Q: What does r²SCAN give for Na₂ScTl (Fm3̄m)?
A: The density is 5.02 g/cc, the decomposition energy (negative if stable) is 391 meV/atom, the E_coh is 1.87 eV per atom and the density of states at the Fermi level is 0.26 per eV per atom.